Task: estimate the MS-PBEl result for SrFe2S4 (I4/m) (remark: doubtful).
Answer: m_e* 2.31 mₑ

Q: What does r2SCAN meta-GGA give for the barium strontium cadmium bromide BaSrCdBr6 (Imm2)?
A: The m_e* is 0.56 mₑ.

Q: What does DFT (PBEsol) give for Ta2AsPO10 (P-4m2)?
A: The m_e* is 0.76 mₑ.

Q: What does DFT (PBEsol) give for CaOF (C2/m)?
A: The m_e* is 1.30 mₑ.

Q: What does rVV10 give for ordered HfCl2I1.5Br0.5 (P1) (remark: doubtful)?
A: The m_e* is 1.59 mₑ.

Task: estimate the r2SCAN+D4 result for the rubidium potassium hydride RbK2H3 (Immm) (remark: doubtful).
Answer: m_e* 0.54 mₑ

Q: What does r2SCAN meta-GGA give for ordered Rb1.5K0.5S (P-4m2)?
A: The m_e* is 0.36 mₑ.

Task: estimate the r2SCAN meta-GGA result for the indium aluminum arsenide In2AlAs3 (C2221).
Answer: m_e* 0.06 mₑ

Task: estimate the DFT (PBEsol) result for BeAu2SiTe4 (I-4) (remark: doubtful: the gap is so narrow that the bands may be inverted).
Answer: m_e* 0.04 mₑ

Task: estimate the r2SCAN+SOC result for Ag2CdSiS4 (I-42m).
Answer: m_e* 0.21 mₑ

Q: What does r2SCAN meta-GGA give for MgBeC4 (Cmmm)?
A: The m_e* is 0.41 mₑ.

Task: estimate the r2SCAN meta-GGA result for Hg2Tl4ClF3 (C222).
Answer: m_e* 0.30 mₑ

Task: estimate the WC result for Mg3Se2Te (Imm2).
Answer: m_e* 0.18 mₑ

Q: What does r2SCAN meta-GGA give for K3MgZnBiO6 (C2)?
A: The m_e* is 0.48 mₑ.

Q: What does r2SCAN meta-GGA give for the barium zirconium nitride BaZrN2 (I-42d) (remark: doubtful)?
A: The m_e* is 0.88 mₑ.

Task: estimate the r2SCAN+D3(BJ) result for InAsS3 (C2/m).
Answer: m_e* 0.59 mₑ